Computed values

r2SCAN+D3(BJ) gives Ga5Al3Se7S in P3m1 an a of 7.460 angstrom and a c of 32.24 angstrom.
r2SCAN meta-GGA gives the Be-Hf compound Be2Hf in P6/mmm an a of 3.778 angstrom, a c of 3.169 angstrom, a density of 8.330 g/cm^3, a mean distance to the closest neighbouring atom of 2.353 angstrom and a shortest interatomic distance of 2.181 angstrom. In the lab, it shows a = 3.783, c = 3.163 Å (AlB2 type, X-ray diffraction) and a density of 8.322 g/cm³ (X-ray density).